Compound  Symmetry  Functional  Result
KGdAuSe3  Cmcm  r2SCAN+rVV10  Drude plasma frequency 1.83 eV; root mean square (RMS) electron velocity on the Fermi surface 2.38 ×10⁵ m/s; product of resistivity and mean free path 37.8 ×10⁻¹⁶ Ω m²; minimum plasma frequency 0.84 eV; largest intraband plasma frequency 2.29 eV; product of bulk resistivity and mean free path (ρ0λ) along the optimal axis 25.8 ×10⁻¹⁶ Ω m²
Cs2TlVOF5  I4mm  HSE06  computed band gap 4.18 eV